Computed values

Ba3Mg2Cu2Sb4 in P-3m1; PBE0; theoretical bandgap energy: 1.34 eV
SrLaAgSe3 in C2/m, +1.5% (010) biaxial strain, out-of-plane dimension fixed; HSE06; theoretical bandgap energy: 1.79 eV
Zr5Cd2C3 in R-3m; HSE06; theoretical bandgap energy: 0.00 eV
RhSb2 in P21/c, -1.2% uniaxial strain along [100]; HSE06; theoretical bandgap energy: 0.19 eV